First-principles data

| Compound | Space group | System | Theory | Remark | Result |
|---|---|---|---|---|---|
| scandium indium gallium nitride (ScInGa₂N₄) | R3̄m | (0001) in-plane biaxial strain of +2.4% | DFT (PBEsol) | - | cell length a 3.196 Å; lattice constant c 29.89 Å; density 6.695 g cm⁻³; average nearest-neighbor distance 2.204 Å; min. Sc–1NN distance 2.228 Å; maximum first-shell bond length around scandium 2.228 Å |
| Li3RhO4 | Cmmm | - | DFT (PBEsol) | not the ground state | calculated bandgap 0.0 eV |
| WRuCoIr intermetallic | Pmmm | - | hybrid DFT (HSE06) | doubtful: the cells may be in different spin or electronic states, so their differences needn't come from the stated change | formation enthalpy 0.0 eV/atom |
| lithium oxide (Li₂O) | Fm3̄m | (110) in-plane biaxial strain of -3% | hybrid DFT (HSE06) | - | calculated minimum direct band gap 7.429 eV |
| PdNiInSn intermetallic | F4̄3m | - | hybrid DFT (HSE06) | - | average DOS within approximately ±0.2 eV of the Fermi level 0.212 states/eV per atom; mean carrier speed at the Fermi energy 12.20 10⁵ m/s |
| aluminum thallium antimonide (AlTlSb₂) | I4̄2d | - | DFT (r2SCAN) | doubtful: the gap is so narrow that the bands may be crossed or inverted | calculated minimum direct band gap 0.094 eV |
| Ir₂ZnGa intermetallic | Fm3̄m | - | DFT (r2SCAN) | - | average DOS within approximately ±0.2 eV of the Fermi level 0.223 states/eV per atom; mean carrier speed at the Fermi energy 10.54 10⁵ m/s; direction-averaged Drude plasma frequency 6.971 eV; bulk resistivity × MFP, directional mean 11.00 10⁻¹⁶ Ω m² |
| gallium sulfide (GaS) | R3̄m | uniaxially strained by -1% along [0001] | r2SCAN+D3(BJ) | - | strain energy 0.466 meV/atom; uniaxial stress σ (positive in tension) -0.503 GPa |
| yttrium silver silicide (Y₂AgSi) | Fm3̄m | - | WC | - | formation enthalpy -0.5 eV/atom |
| CdCN₂ | R3̄m | - | r2SCAN+SOC | - | average DOS within approximately ±0.2 eV of the Fermi level 0.135 states/eV per atom |
| 3R-WS₂ | R3m | uniaxially strained by +2.4% along [11̄00] | rev-vdW-DF2 | - | strain energy 6.847 meV/atom; uniaxial stress σ (positive in tension) 5.129 GPa |
| Ca₂BrF₃ | Pn3̄m | - | r2SCAN+D3(BJ)-ATM | doubtful: the cell and its end members may not have kept one structure | ΔH_mix relative to CaF₂ (Fm3̄m) and CaBr₂ (Fm3̄m) 394.0 meV/atom |